Calculated properties

- SnSSe (P6$_3$mc), biaxial ε$_∥$ = +3%, (0001) plane: rev-vdW-DF2 (remark: without LO-TO splitting) highest Γ-point phonon frequency 289 cm⁻¹
- HfZrAsP (P$\bar{6}$m2): HSE06 hybrid DFT B$_0$ 143 GPa
- MgCdHg2Se4 (P-1), -1.2% biaxial strain in the (010) plane: LC-ωPBE computed direct band gap 6.656 eV
- ZrTaSnS$_6$ (Cm): r2SCAN+D3(BJ) volume 22 Å^3/atom
- Ba5YN6 (C2/m): v2-sregTM electronic density of states near the Fermi level (within about 0.4 eV) 1.183 states/eV per atom
- ordered Al$_{0.5}$In$_{0.5}$Se (R3m): r2SCAN meta-GGA volume 23 Å^3/atom
- Eu$_2$Ni$_3$ (P$\bar{3}$m1): DFT (PBEsol) lowest optical-branch frequency at the BZ center (negative for an imaginary mode) 43.32 cm⁻¹
- Ta$_2$CoCu (I4/mmm): DFT (PBEsol) volume 14 Å^3/atom
- Mg$_2$CdZnO$_4$ (P3m1), +2.4% biaxial (0001) strain at constant perpendicular cell length: r2SCAN meta-GGA CBM effective mass 0.29 m0
- Li2MnSiSe4 (I-42m), +2.25% biaxial strain in the (001) plane: MS2 magnetic moment 0.6 μB/atom
- As4S3 (R-3m): r2SCAN+rVV10 density ρ 4.369 g/cm^3, avg. NN distance r$_{NN}$ 2.517 Å, lattice parameter a 3.619 Å, average distance from the As site to the atoms in its nearest-neighbour shell 2.552 Å; vs measured: As4S3 (dimorphite, Pnma): density 3.58 g/cm³ (measured density)
- CuNbO3 (P21/c), +2% biaxial strain in the (001) plane: r2SCAN meta-GGA distance from O to its farthest first-shell neighbor 2.178 Å, out-of-plane strain normal to (001) -2.422 %
- GeSe$_2$ (germanium diselenide) (P2$_1$/c): r2SCAN+D3(BJ) volume 28 Å^3/atom
- HfO$_2$ (hafnium oxide) (P3$_1$21): DFT (PBEsol) density ρ 4.822 g/cm^3, avg. NN distance r$_{NN}$ 1.932 Å, lattice parameter a 6.116 Å, cell length c 6.713 Å, average distance from the Hf site to its 4 nearest neighbors 1.932 Å; vs measured: HfO2 (tetragonal, P42/nmc): density 10 g/cm³
- CoMn (P3m1): TPSS electronic density of states near the Fermi level (within about 0.2 eV) 1.177 states/eV per atom, ⟨v$_F$⟩ 2.742 10⁵ m/s, spin polarization near E$_F$ -11.88 %, maximum atom-resolved spin moment 1.508 μ_B
- Li$_2$BaSiO$_4$ (lithium barium orthosilicate) (I$\bar{4}$2m), biaxial ε$_∥$ = -1%, (100) plane: r2SCAN meta-GGA absorption edge at α = 10 μm⁻¹ 6.726 eV, power reflection coefficient at 589 nm 7.579 %, optical constant n at 589 nm 1.760, imaginary refractive index (589 nm) 0.000, optical constant n at 193 nm 2.165, imaginary refractive index (193 nm) 0.078
- double perovskite La$_2$NiPtO$_6$, FM: HSE06 hybrid DFT maximum atom-resolved spin moment 1.694 μ_B
- RuCo$_3$Ni$_3$ (R3m): PBEsol+DMFT maximum PM-phase persistent d-shell moment 0.956 μ_B, maximum equal-time d-shell moment 1.688 μ_B, effective mass enhancement 2.235
- PbTa$_2$O$_6$ (lead metatantalate) (P4/mmm): r2SCAN meta-GGA volume 14 Å^3/atom
- K$_2$SnBr$_6$ (potassium hexabromostannate) (I4/m): HSE06 hybrid DFT computed VBM–CBM gap 2.9 eV
- Hf$_2$V$_6$SiGe$_3$ (C2): OFR2 volume 15 Å^3/atom
- Zr$_7$Cr$_6$ (R$\bar{3}$m): PBEsol+DMFT maximum PM-phase persistent d-shell moment 0.501 μ_B, maximum equal-time d-shell moment 2.177 μ_B, effective mass enhancement 1.312
- TiNb3Co7Pt (R3m): BEEF-vdW electronic density of states near the Fermi level (within about 0.4 eV) 1.389 states/eV per atom
- Sc$_2$NO (R$\bar{3}$m): BEEF-vdW electronic density of states near the Fermi level (within about 0.2 eV) 0.279 states/eV per atom, ⟨v$_F$⟩ 6.463 10⁵ m/s
- MgCd2Hg2S5 (R3m), at 6 GPa: WC computed VBM–CBM gap 0.7 eV
- C$_6$H$_2$F$_4$O$_2$ (P2$_1$/c), +3% biaxial (010) strain at constant perpendicular cell length: PET-MAD-S 1.6+D3(BJ) (machine-learned potential) strain energy 2.346 meV/atom, average of the two in-plane principal stresses (tension taken as positive) 1.046 GPa
- PdPt$_2$NiGe$_2$ (P3m1): PET-OMat-S (machine-learned potential) volume 15 Å^3/atom
- NiSeS (P2$_1$3): r2SCAN meta-GGA electronic density of states near the Fermi level (within about 0.4 eV) 0.682 states/eV per atom
- VCrCo$_6$ (P$\bar{6}$m2): DFT (PBEsol) electronic density of states near the Fermi level (within about 0.2 eV) 0.959 states/eV per atom, arithmetic mean of the Voigt and Reuss shear moduli 157.5 GPa, Young's modulus (Voigt–Reuss–Hill average) 399.8 GPa, c$_{11}$ 516.4 GPa, c$_{12}$ 183.6 GPa, c$_{13}$ 156.3 GPa
- Cr2NiZn (P4/mmm): HSE06 hybrid DFT computed VBM–CBM gap 0.0 eV
- In$_2$B$_4$PSb$_5$ (P3m1): r2SCAN+rVV10 volume 22 Å^3/atom
- MgCuAlTe$_3$ (Cm): HSE06 hybrid DFT computed direct band gap 1.824 eV, arithmetic mean of the Voigt and Reuss shear moduli 19.65 GPa, Young's modulus (Voigt–Reuss–Hill average) 51.56 GPa, Poisson's ratio from the Hill-averaged bulk and shear moduli 0.312, polycrystalline longitudinal elastic wave velocity v$_l$ 3.934 km/s, transverse wave speed c$_T$ in a polycrystalline solid 2.057 km/s